Within DFT-PBE, a (001) slab of rock-salt ZrN (space group Fm-3m) (11.5 Å thick layer) is found to have an average nearest-neighbour interatomic distance of 2.246 angstrom, an extent of the slab's atomic coordinates along the surface normal of 9.285 angstrom and a minimum nearest-neighbour distance of 2.175 angstrom.
In substituting for Ag (site 8 of 9) in Mg3Ag13 (space group P4mm) (1 in 26) was studied in DFT-PBEsol, where its unit-cell parameter a equals 4.065 angstrom, its c-axis length equals 16.48 angstrom, its average distance from the impurity site to the 12 nearest atoms equals 2.936 angstrom and its relative change in volume per atom equals 1.049 %.